Calculations on a Zn atom (bonded to 4 O; 3.98 Å from the defect) at an O vacancy (charge +2; the missing O was bonded to 4 Zn; nearest metals Zn at 2.0 Å, Zn at 2.1 Å, Zn at 2.3 Å, Zn at 2.5 Å and Zn at 3.3 Å) in In-Zn-O in the amorphous phase (In:Zn at. ratio 1:5) with r²SCAN (remark: not checked against measurements; a learned potential made the glass; includes a lasting rearrangement of the glass; without the cell's charged background, about 0.2 eV higher per unit of positive charge; with the core hole its sign may differ) yield an initial-state contribution to the Zn 1s binding energy shift from the average over Zn atoms in the defect-free film of -0.12 eV and a change in the atom's initial-state Zn 1s binding energy on introducing the defect of 0.10 eV.

With r²SCAN, we obtain for a Zn atom (bonded to 4 O; 3.16 Å from the defect) at an O vacancy with one H 2.3 Å away (charge -1; as H on metal; the missing O was bonded to 2 Ga and 1 Zn; the metals nearest to the vacant site are Ga at 1.6 Å, Ga at 1.8 Å, Zn at 2.5 Å, Zn at 2.9 Å and Zn at 3.3 Å) in Ga-Zn-O in the amorphous phase (Ga:Zn at. ratio 1:5) (remark: not checked against measurements; a learned potential made the glass; metals trap two of the electrons, and in HSE06 such forms are almost never as stable as charge +1; without the cell's charged background, about 0.2 eV higher per unit of positive charge; with the core hole its sign may differ) an initial-state contribution to the Zn 1s binding energy shift from the average over Zn atoms in the defect-free film of -0.17 eV and a change in the atom's initial-state Zn 1s binding energy on introducing the defect of -0.06 eV.

With r²SCAN, we obtain for a Zn atom (bonded to 4 O; 2.62 Å from the defect) at an O vacancy holding two H (charge +2; as one H on metal and a hydroxyl; the missing O was bonded to 2 Ga and 1 Zn; nearest metals Ga at 1.9 Å, Ga at 1.9 Å, Ga at 2.9 Å, Zn at 3.0 Å and Zn at 3.3 Å) in Ga-Zn-O in the amorphous phase (Ga:Zn at. ratio 1:2) (remark: not checked against measurements; a learned potential made the glass; without the cell's charged background, about 0.2 eV higher per unit of positive charge; with the core hole its sign may differ) an initial-state contribution to the Zn 1s binding energy shift from the average over Zn atoms in the defect-free film of 0.54 eV and a change in the atom's initial-state Zn 1s binding energy on introducing the defect of 0.51 eV.

With r²SCAN, we obtain for a Zn atom (bonded to 4 O; 3.94 Å from the defect) at interstitial H (charge -1; as a hydroxyl; nearest metals Zn at 2.3 Å, Zn at 2.4 Å, Zn at 2.7 Å, In at 2.7 Å and In at 3.0 Å) in In-Zn-O in the amorphous phase (In:Zn at. ratio 2:1) (remark: not checked against measurements; a learned potential made the glass; it may ionize in a larger cell; metals trap two of the electrons, and in HSE06 such forms are almost never as stable as charge +1; without the cell's charged background, about 0.2 eV higher per unit of positive charge; with the core hole its sign may differ) an initial-state contribution to the Zn 1s binding energy shift from the average over Zn atoms in the defect-free film of 0.12 eV and a change in the atom's initial-state Zn 1s binding energy on introducing the defect of 0.20 eV.

With r²SCAN, we obtain for a Zn atom (neighbours O at 1.96, 1.97, 2.00 and 2.04 Å; nearest metal Zn at 2.68 Å) in a-In–Ga–Zn–O with cation ratio In:Ga:Zn = 1:3:6 (sample 6, generated by quenching, no defect introduced) (remark: not checked against measurements; a learned potential made the glass) an initial-state contribution to the Zn 1s binding energy shift from the average over Zn atoms in the defect-free film of -0.06 eV.

Calculations on a Zn atom (bonded to 4 O; 1.99 Å from the defect) at an O vacancy (charge +2; the missing O was bonded to 4 Zn; nearest metals Zn at 1.8 Å, Zn at 1.9 Å, Zn at 2.0 Å, Zn at 2.1 Å and Zn at 3.0 Å) in In-Zn-O in the amorphous phase (In:Zn at. ratio 1:3) with r²SCAN (remark: not checked against measurements; a learned potential made the glass; without the cell's charged background, about 0.2 eV higher per unit of positive charge; with the core hole its sign may differ) yield an initial-state contribution to the Zn 1s binding energy shift from the average over Zn atoms in the defect-free film of -0.10 eV and a change in the atom's initial-state Zn 1s binding energy on introducing the defect of -0.03 eV.

Calculations on a Zn atom (with a share of the trapped electrons; neighbours O at 1.94, 1.99 and 2.17 Å; nearest metal Zn at 2.44 Å; 1.83 Å from the defect) at an O vacancy holding one H (charge -1; as H on metal; the missing O was bonded to 4 Zn; nearest metals Zn at 1.8 Å, Zn at 1.8 Å, Zn at 2.0 Å, Zn at 2.1 Å and Zn at 2.9 Å) in In-Zn-O in the amorphous phase (In:Zn at. ratio 1:2) with r²SCAN (remark: not checked against measurements; a learned potential made the glass; it may ionize in a larger cell; metals trap two of the electrons, and in HSE06 such forms are almost never as stable as charge +1; without the cell's charged background, about 0.2 eV higher per unit of positive charge; with the core hole its sign may differ) yield an initial-state contribution to the Zn 1s binding energy shift from the average over Zn atoms in the defect-free film of 0.98 eV and a change in the atom's initial-state Zn 1s binding energy on introducing the defect of 0.92 eV.

Calculations on a Zn atom (bonded to 4 O; to 5 O without the defect; 2.36 Å from the defect) at interstitial H (charge -1; as a hydroxyl; nearest metals Ga at 2.2 Å, Ga at 2.2 Å, Zn at 2.4 Å, Ga at 2.9 Å and Ga at 3.1 Å) in amorphous Ga-Zn oxide (Ga:Zn = 2:1) with r²SCAN (remark: not checked against measurements; a learned potential made the glass; metals trap two of the electrons; without the cell's charged background, about 0.2 eV higher per unit of positive charge; with the core hole its sign may differ) yield an initial-state contribution to the Zn 1s binding energy shift from the average over Zn atoms in the defect-free film of 0.51 eV and a change in the atom's initial-state Zn 1s binding energy on introducing the defect of 0.31 eV.

With r²SCAN, we obtain for a Zn atom (bonded to 4 O; 4.00 Å from the defect) at interstitial H (charge -1; as H on metal; nearest metals Ga at 1.6 Å, Zn at 2.1 Å, Ga at 2.9 Å, Zn at 3.0 Å and Zn at 3.3 Å) in Ga-Zn-O in the amorphous phase (Ga:Zn at. ratio 1:1) (remark: not checked against measurements; a learned potential made the glass; usually not the lowest form at this charge; without the cell's charged background, about 0.2 eV higher per unit of positive charge; with the core hole its sign may differ) an initial-state contribution to the Zn 1s binding energy shift from the average over Zn atoms in the defect-free film of 0.15 eV and a change in the atom's initial-state Zn 1s binding energy on introducing the defect of 0.04 eV.

With r²SCAN, we obtain for a Zn atom (bonded to 4 O; 3.75 Å from the defect) at interstitial H (charge -1; as a hydroxyl; nearest metals Ga at 2.5 Å, Zn at 2.5 Å, Ga at 2.6 Å, Ga at 2.7 Å and Ga at 2.9 Å) in Ga-Zn-O in the amorphous phase (Ga:Zn at. ratio 5:1) (remark: not checked against measurements; a learned potential made the glass; metals trap two of the electrons; without the cell's charged background, about 0.2 eV higher per unit of positive charge; with the core hole its sign may differ) an initial-state contribution to the Zn 1s binding energy shift from the average over Zn atoms in the defect-free film of 0.20 eV and a change in the atom's initial-state Zn 1s binding energy on introducing the defect of 0.04 eV.

Calculations on a Zn atom (bonded to 4 O; to 3 O without the defect; 3.40 Å from the defect) at an O vacancy holding one H (charge +1; as H on metal; the missing O was bonded to 2 In and 2 Zn; nearest metals Zn at 1.5 Å, In at 2.2 Å, In at 2.3 Å, Zn at 2.3 Å and Zn at 3.4 Å) in amorphous In-Ga-Zn oxide (In:Ga:Zn = 3:1:1) with r²SCAN (remark: not checked against measurements; a learned potential made the glass; without the cell's charged background, about 0.2 eV higher per unit of positive charge; with the core hole its sign may differ) yield an initial-state contribution to the Zn 1s binding energy shift from the average over Zn atoms in the defect-free film of 0.04 eV and a change in the atom's initial-state Zn 1s binding energy on introducing the defect of -0.78 eV.

With r²SCAN, we obtain for a Zn atom (bonded to 4 O; 3.82 Å from the defect) at an O vacancy with one H 3.8 Å away (charge -1; as H on metal; the missing O was bonded to 1 In, 1 Ga and 2 Zn; the metals nearest to the vacant site are Zn at 1.6 Å, In at 1.6 Å, Zn at 2.1 Å, Zn at 2.4 Å and Ga at 2.9 Å) in a-In–Ga–Zn–O with cation ratio In:Ga:Zn = 1:1:4 (remark: not checked against measurements; a learned potential made the glass; it may ionize in a larger cell; metals trap two of the electrons, and in HSE06 such forms are almost never as stable as charge +1; without the cell's charged background, about 0.2 eV higher per unit of positive charge; with the core hole its sign may differ) an initial-state contribution to the Zn 1s binding energy shift from the average over Zn atoms in the defect-free film of -0.17 eV and a change in the atom's initial-state Zn 1s binding energy on introducing the defect of 0.02 eV.

With r²SCAN, we obtain for a Zn atom (bonded to 4 O; 3.21 Å from the defect) at interstitial H (charge -1; as H on metal; nearest metals Zn at 1.7 Å, Zn at 1.8 Å, Zn at 2.9 Å, Zn at 2.9 Å and In at 3.1 Å) in a-In–Ga–Zn–O with cation ratio In:Ga:Zn = 5:1:6 (remark: not checked against measurements; a learned potential made the glass; usually not the lowest form at this charge; without the cell's charged background, about 0.2 eV higher per unit of positive charge; with the core hole its sign may differ) an initial-state contribution to the Zn 1s binding energy shift from the average over Zn atoms in the defect-free film of -0.09 eV and a change in the atom's initial-state Zn 1s binding energy on introducing the defect of -0.06 eV.

With r²SCAN, we obtain for a Zn atom (bonded to 4 O; to 5 O without the defect; 3.58 Å from the defect) at interstitial H (charge +1; as a hydroxyl; nearest metals Zn at 2.4 Å, Ga at 2.4 Å, In at 2.4 Å, Zn at 2.6 Å and In at 2.7 Å) in a-In–Ga–Zn–O with cation ratio In:Ga:Zn = 2:1:3 (remark: not checked against measurements; a learned potential made the glass; includes a lasting rearrangement of the glass; without the cell's charged background, about 0.2 eV higher per unit of positive charge; with the core hole its sign may differ) an initial-state contribution to the Zn 1s binding energy shift from the average over Zn atoms in the defect-free film of 0.02 eV and a change in the atom's initial-state Zn 1s binding energy on introducing the defect of 0.30 eV.